First-principles data

Formula  Symmetry  Case  Theory  Result
AlCr8Ta3  P3m1  -  r2SCAN  formation enthalpy 0.1 eV atom⁻¹
L12 ZrPt3  Pm-3m  temperature: 1600  PET-MAD corrected by r²SCAN, by classical dynamics  average linear CTE (300–1600 K, MD with a DFT-corrected MLIP) 10.5 ppm/K
Ca3AsP  P21/c  -  r²SCAN+rVV10  formation enthalpy -1.3 eV atom⁻¹
(100) Pt5Zn6 surface  Immm  -  r2SCAN  specific surface energy 1.3 J/m²